A (010) slab of GeN4Si2 (P21/m) (film thickness 7.4 Å) was studied in PBEsol, where its calculated lowest direct band-gap energy E_dir equals 0.998 eV.
The point defect P_O (site 2 of 4) in O4PtRh (P3m1) (on 1 of 16 sublattice sites) was studied in SevenNet-l3i5 (machine-learned potential) (remark: doubtful: it includes the strain energy of another functional's geometry), where its ΔE_sub equals 1.6 eV.
The point defect Ga_Ge (site 2 of 2) in Ge2HfO8Zr (I-4) (on 1 of 4 sublattice sites) was studied in PET-OMat-S (machine-learned potential), where its ΔE_sub equals 1.4 eV.
Within PBE, the (0001) surface of VAlBi (P3112) (4.8 Å film) is found to have a density of states N(E) averaged over approximately EF ± 0.2 eV of 0.756 states/eV per atom, an electron spin polarization in an energy window around EF of 11.94 % and a highest spin magnetic moment among all atomic sites of 0.155 Bohr magnetons.
Within MACE-MPA-0 (machine-learned potential), arsenopyrite-type cobalt diantimonide is found to have an average volume per atom of 21 A^3/atom.
MoO6W (P4mm) was studied in PBE, where its calculated highest occupied to lowest unoccupied eigenvalue gap equals 0.172 eV.
Within PBE, Al4AsN3 (Amm2) is found to have a ΔEf of -0.7 eV per atom.
Within LDA, a (111) slab of AuSn2 (Fm-3m) (film thickness 11.5 Å) is found to have a work function of 4.3 eV.
InGa2Se3 (Cm) was studied in PET-OMat-S+D3(BJ) (machine-learned potential), where its compression modulus equals 29 GPa.
Experiment gives La2C3 (I-43d) a = 8.803 Å (powder, prepared from LaC1.52 feed, XRD Rietveld refinement). Pu2C3-type lanthanum sesquicarbide was studied in PBE, where its a equals 8.822 angstrom.
Within SevenNet-l3i5 (machine-learned potential), iron palladium (R-3m) is found to have an average volume per atom of 14 A^3/atom.
Within PET-OMat-S (machine-learned potential), SiSn (R3m) is found to have an average volume per atom of 28 A^3/atom.